{"formula": "HfO₂ with the monoclinic P21/c structure, La acceptors on 12.5% of the cation sublattice, O-site vacancies (3.12%) providing charge compensation", "case": "clamped to the polar phase's (001) plane at -2% biaxial strain, in its own lowest orientation, one quasi-random Hf28La4O62 cell", "xc": "r2SCAN+rVV10", "average AIM (Bader) charge of La [e]": 2.14, "average AIM (Bader) charge of Hf [e]": 2.70, "average AIM (Bader) charge of O [e]": -1.36}
{"formula": "P42/nmc tetragonal Hf₀.₅Zr₀.₅O₂, La on 6.25% of cation sites, compensating O vacancies on 1.56% of O sites", "case": "clamped to the polar phase's (001) plane at -3% biaxial strain, in its own lowest orientation, one quasi-random Hf15Zr15La2O63 cell", "xc": "r2SCAN+rVV10", "remark": "the tetragonal cell is distorted, and is tetragonal only on average", "average AIM (Bader) charge of La [e]": 2.14, "average AIM (Bader) charge of Hf [e]": 2.72, "average AIM (Bader) charge of Zr [e]": 2.68, "average AIM (Bader) charge of O [e]": -1.36}
{"formula": "polar orthorhombic (Pca21) ZrO₂ with La on 6.25% of the cation sites and compensating vacancies on 1.56% of the O sites", "case": "(001) film at -2% biaxial strain, one quasi-random Zr30La2O63 cell", "xc": "r2SCAN+rVV10", "average AIM (Bader) charge of La [e]": 2.13, "average AIM (Bader) charge of Zr [e]": 2.68, "average AIM (Bader) charge of O [e]": -1.34}
{"formula": "polar orthorhombic (Pca21) ZrO₂ with La on 12.5% of the cation sites and compensating vacancies on 3.12% of the O sites", "case": "(111) film at 0% biaxial strain, one quasi-random Zr28La4O62 cell", "xc": "r2SCAN+rVV10", "remark": "the polar phase is strongly distorted", "average AIM (Bader) charge of La [e]": 2.15, "average AIM (Bader) charge of Zr [e]": 2.68, "average AIM (Bader) charge of O [e]": -1.35}
{"formula": "polar orthorhombic (Pca21) Hf0.5Zr0.5O2 with La on 6.25% of the cation sites, Ge on 3.12% of the cation sites and compensating vacancies on 1.56% of the O sites", "case": "stress-free, one quasi-random Zr15Hf14La2GeO63 cell", "xc": "r2SCAN+rVV10", "average AIM (Bader) charge of La [e]": 2.15, "average AIM (Bader) charge of Hf [e]": 2.72, "average AIM (Bader) charge of Zr [e]": 2.69, "average AIM (Bader) charge of Ge [e]": 2.45, "average AIM (Bader) charge of O [e]": -1.35}
{"formula": "HfO₂ with the monoclinic P21/c structure, La acceptors on 6.25% of the cation sublattice, O-site vacancies (1.56%) providing charge compensation", "case": "clamped to the polar phase's (001) plane at -1% biaxial strain, in its own lowest orientation, one quasi-random Hf30La2O63 cell", "xc": "r2SCAN+rVV10", "average AIM (Bader) charge of La [e]": 2.13, "average AIM (Bader) charge of Hf [e]": 2.71, "average AIM (Bader) charge of O [e]": -1.36}
{"formula": "HfO₂ in the orthorhombic Pbcn structure with 3.12% La and 3.12% Nb substitution on the cation sublattice", "case": "stress-free, one quasi-random Hf30LaNbO64 cell", "xc": "r2SCAN+rVV10", "average AIM (Bader) charge of La [e]": 2.17, "average AIM (Bader) charge of Hf [e]": 2.74, "average AIM (Bader) charge of Nb [e]": 2.90, "average AIM (Bader) charge of O [e]": -1.36}